| Formula | System | Method | Remark | Energy of reaction with all species adsorbed separately [eV] |
|---|---|---|---|---|
| surface reaction CH3OH_ads → CH3O_ads + H_ads on Rh(111) with 3.0 × 10¹⁴ cm⁻² of preadsorbed PF3 | 1.01 nm² cell | optB88-vdW//rev-vdW-DF2 | not checked against measurements | -0.05 |
| RuH(PF3)* dissociation to Ru(PF3)* + H* on the RuAl(110) surface exposing both Al and Ru | - | optB88-vdW//rev-vdW-DF2 | this method puts whole depositions too far uphill; a ligand is bound by another atom than usual | 0.29 |